r2SCAN+D3(BJ) gives C2H6N10O2 in P-1 a maximum distance from H to its first-shell neighbors of 1.064 Å.

HSE06+D3 gives C22H18B2 in P21/c, no. 14 (pressure: 8 GPa) a maximum distance from H to its first-shell neighbors of 1.091 Å and a volume change of -24.12 %.

HSE06+D3 predicts that C8H4N2S2 in P21/c, no. 14 (pressure: 4.5 GPa) has a maximum distance from H to its first-shell neighbors of 1.079 Å and a volume change of -19.07 %.

r²SCAN gives LaCoH5 in Immm, no. 71 (pressure: 6 GPa) a maximum distance from H to its first-shell neighbors of 1.868 Å and a volume change of -6.097 %.

r2SCAN+D3(BJ) gives C16H4Cl4N4 in P-1, no. 2 (-0.5% isotropic strain within the (010) plane) a maximum distance from H to its first-shell neighbors of 1.082 Å.

HSE06+D3 gives C6H4BBrO2 in C2/c, no. 15 (-0.75% isotropic strain within the (001) plane) a maximum distance from H to its first-shell neighbors of 1.082 Å.

HSE06+D3 gives C7H6ClNO2 in P-1, no. 2 (pressure: 4.5 GPa) a maximum distance from H to its first-shell neighbors of 1.085 Å and a volume change of -18.22 %.

r2SCAN+D3(BJ) gives C3H5N3O4 in Cc, no. 9 (pressure: 3 GPa) a maximum distance from H to its first-shell neighbors of 1.072 Å and a volume change of -10.97 %.